Computed values

Within HSEsol, Zr2TiN4 (space group Pnma) is found to have a net magnetic moment μ of 0.00 μ_B/atom.
Within HSE06, NaH (space group #216) is found to have a calculated VBM–CBM gap of 4.62 eV.